| crystal | symmetry | system | theory | remark | specific surface energy [J/m2] | measured |
|---|---|---|---|---|---|---|
| MoP | P-6m2 | (11-20) surface, 9.7 Å film | PW91 | doubtful: it includes the strain energy of another functional's geometry | 2.4 | - |
| AlCu | R-3m | (11-20) surface, 9.7 Å film | EAM (force field) | - | 1.4 | - |
| Sc1 Si2 V1 | Pmn2₁ | (100) facet, film thickness 7.2 Å | GGA-PBE | - | 1.7 | - |
| rock salt yttrium nitride | - | (110) facet, film thickness 6.9 Å | SCAN | doubtful: it includes the strain energy of another functional's geometry | 2.2 | - |
| β-silicon nitride | P6₃/m | (0001) facet, film thickness 7.3 Å | PET-MAD-S 1.6 (machine-learned potential) | - | 3.0 | Si3N4 (phase not stated): mean surface energy 1.8 J/m² (clean powder surface) |
| TiNiSi2 | Pmn21 | (100) surface, 5.7 Å film | LDA | doubtful: it includes the strain energy of another functional's geometry | 1.8 | - |
| Ag (silver) | R3̄m | (112̄0) facet, film thickness 7.1 Å | LDA (VWN) | doubtful: it includes the strain energy of another functional's geometry | 1.4 | Ag (Fm-3m): mean surface energy 1.14 J/m² (crystal-vapor) |
| m-hafnium oxide | - | (001) facet, film thickness 5.3 Å | SevenNet-l3i5 (machine-learned potential) | - | 1.1 | - |
| Ag1 Li2 Sn1 | F4̄3m | (110) facet, film thickness 9.3 Å | r2SCAN+rVV10 | doubtful: it includes the strain energy of another functional's geometry | 0.9 | - |
| SrAlGeH | P3m1 | (11-20) surface, 4.2 Å film | GGA-PBEsol | - | 1.0 | - |
| Ga1 La3 | Pm3̄m | (111) facet, film thickness 14.3 Å | MACE-MPA-0 (machine-learned potential) | - | 0.7 | - |
| GaAl2Sb3 | P3m1 | (11-20) surface, 4.3 Å film | SCAN | doubtful: it includes the strain energy of another functional's geometry | 0.5 | - |